Calculations on tetragonal ordered TiCrAl$_{3.5}$Ga$_{2.5}$ (space group I$\bar{4}$2m) with DFT-r2SCAN (remark: doubtful: it includes the strain energy of another functional's geometry) yield an energy of mixing from TiCrAl6 and TiCrGa6 in the P4/mmm structure of -21.14 meV/atom.